HSE06+D3 predicts that Hf₄O₄TeS₃ in I4mm (57% unlike-species pairs, I4mm ordering) has a volume of 16.6 Å^3/atom.
PET-OMat-S (machine-learned potential) gives In₇GaAs₄Sb₄ in Pm a θ_D from the mean sound velocity of 207.0 K.
rVV10 gives C₇H₃IN₄ in P2₁ (pressure: 3 GPa) a hole conductivity effective mass (directional harmonic mean) of 1.031 m_e.
r2SCAN+rVV10 predicts that SnSc₂Te₄ in R3̄m (remark: doubtful: it includes the strain energy of another functional's geometry) has a relative energy vs. the I4̄m2 polymorph of 539.2 meV/atom.
HSE predicts that ZrCu₄Ga in F4̄3m has a density of states N(E) averaged over approximately E_F ± 0.2 eV of 0.506 states/eV per atom, a single-crystal elastic constant C11 of 125.3 GPa, a single-crystal elastic constant C12 of 131.8 GPa and a single-crystal elastic constant C44 of 58.26 GPa.
SevenNet-0 (machine-learned potential) predicts that Cd₃HgS₄ in R3m ((112̄0) biaxial strain, ε = +1%) has a volume of 26.7 Å^3/atom.
HSE12 gives FeSbO₄ in I4₁/a (pressure: 6 GPa) a maximum site-projected spin moment of 4.157 μB.
r²SCAN gives CaCu2O3 in Pmmn (-3% uniaxial strain along [100]) a volume of 12.1 Å^3/atom.
HSE predicts that CaAgSe2 in P4/mmm has a calculated band gap of 0.00 eV.
HISS predicts that Zn₃MnO₄ in Pmmm has a net magnetization of 0.00 μ_B/atom.
HSE predicts that MgZn₄S₄Se in Imm2 has a calculated direct band gap of 3.227 eV.
GGA-PBEsol gives Al3BNP3 in Cm (+2% biaxial strain in the (010) plane) a volume of 16.0 Å^3/atom.